- TiO2-terminated tetragonal SrTiO3 (001), bare before modification, with 2.5 O/nm² substituted by 2 Cl each, removal of one surface atom as SrCl2(g), in-plane supercell area: 1.21 nm2: HSE06//r²SCAN+rVV10 (remark: not checked against measurements; an upper bound) E_rem, lowest value among the sites found, any ligands sourced from the surface 5.27 eV
- amorphous multicomponent oxide with In, Ga and Zn cations in a mole ratio of 2:3:1, H atom (neighbours Ga at 1.63 Å (which has 3 O), In at 1.96 Å (4 O); nearest O at 2.59 and 2.60 Å) at interstitial H (charge -1; as H on metal; nearest metals Ga at 1.6 Å, In at 2.0 Å, Zn at 3.0 Å, Ga at 3.1 Å and In at 3.5 Å): r2SCAN (remark: such values missed their lab check, which had only other elements; a learned potential made the glass; usually not the lowest form at this charge; includes a lasting rearrangement of the glass) C_Q(²H) 0.070 MHz, EFG asymmetry parameter η 0.32
- CH2CH adsorbed on Al-terminated D023-ZrAl3(110): rev-vdW-DF2 (remark: this method missed its lab check) reaction energy of formation from gaseous CH4 and gaseous H2 1.88 eV
- oxidative addition W(CO)5(g) + HBr(g) → WHBr(CO)5(g): PW6B95-D3(BJ)//ωB97X-D3(BJ) (remark: the same calculation in ωB97M-V missed its lab check on transition metals' reaction enthalpies; the path may end in a higher isomer of the product) H(products) − H(reactants) at 298 K -112.8 kJ/mol
- ordered Hf0.5Zr0.5O2 (space group Pc), nearest-neighbor Ga_Hf–H_i pair, polar orthorhombic phase, Hf and Zr in alternate (001) planes, charge -1, spin 1/2, about C1 symmetry, nucleus: O with 1 Ga at 1.99 Å, 2 Zr at 2.17 to 2.21 Å and 1 Hf at 2.23 Å, 1.99 Å from the atom with the most spin: HSE06 (remark: this charge is never the stable one) ¹⁷O A-tensor eigenvalue of smallest magnitude -61.7 MHz, intermediate-magnitude principal value of the ¹⁷O hyperfine tensor -61.8 MHz, largest-magnitude principal value of the ¹⁷O hyperfine tensor -87.8 MHz, core-polarization contribution to the ¹⁷O isotropic hyperfine coupling constant 6.20 MHz
- GaSb (gallium(III) antimonide), S_Sb defect, 1E20 defects/cc, defect charge +1, free-carrier scattering off: r²SCAN + T-matrix and Boltzmann transport (remark: this method missed its lab check on dopants that give free carriers) lattice thermal conductivity κL at 300 K in the mass-only approximation for defect scattering 28.3 W m-1 K-1
- breaking of the Sn-O bond in a cluster model of SnO2, SnF3-OSn(OH)3, on reaction with HF2⁻ in the aqueous phase, plus 3 explicit H2O, etchant conc. 1 M, route beginning with attachment of the incoming group to the metal: r²SCAN-D4/SMD//B3LYP-D4 (remark: this method missed its lab check; the metal has fewer neighbors than in many solids, so may react far more easily than its film; the metal may hold too few waters; ωB97M-V's barriers on metals are below measured ones; forms with a further bridge, which can be much lower, were left out) Gibbs energy of activation at 25 °C taken as the largest increase from the reactants or any preceding minimum 80.2 kJ/mol, log10(k_Eyring/s⁻¹) per bond at 25 °C with 1 mol/L etchant -1.2
- interstitial H in amorphous Sn-Zn oxide (Sn:Zn = 1:1): HSE06 (relaxed in HSE06) (remark: a learned potential made the glass; not checked against measurements; the RPA puts such levels lower in energy) std. dev. over samples of the (+1/-1) CTL (lowest-energy site per charge state, hydride sites only at charge -1) 0.08 eV
- alpha-quartz silicon(IV) oxide (space group P3_221), Hg_Si defect, charge +1, spin 3/2, about C1 symmetry, nucleus: Si with 4 O at 1.59 to 1.69 Å, 3.96 Å from the atom with the most spin: DD-PBE0 on HSE06 geometries (remark: a lower, rearranged state exists; the ground state is unsure; the isotropic part lacks core polarization) isotropic ²⁹Si hyperfine parameter A_iso 10.6 MHz, silicon-29 dipolar hyperfine coupling constant (A∥ − A_iso)/2 -0.31 MHz
- the reaction Rh(acac)3* → Rh(acac)2* + acac* on Al/Rh-terminated RhAl(110), acac: acetylacetonate: RPBE//rev-vdW-DF2 (remark: this method puts whole depositions too far uphill) reaction energy relative to isolated adsorbed species, without coadsorbate interactions -1.21 eV
- PF3/IrSi(011) (b < a < c setting, Si-terminated) with 10.2 P/nm² preadsorbed, periodic surface cell of 1.57 square nanometres: rev-vdW-DF2 (remark: the surface itself rearranges; the layer rearranges into a higher form than its reference, and a lower one may exist) total net Bader charge summed over the adsorbate atoms -0.44 e, work function shift upon adsorption 0.17 eV, top harmonic vibrational frequency of the adsorbed species 797 cm-1
- oxidative addition Rh(CH2CHCH2)(CO)2(g) + CH3CH2I(g) → Rh(CH2CHCH2)(C2H5)I(CO)2(g): PW6B95-D3(BJ)//ωB97X-D3(BJ) (remark: the same calculation in ωB97M-V missed its lab check on transition metals' reaction enthalpies; the path may end in a higher isomer of the product) H(products) − H(reactants) at 298 K -32.0 kJ/mol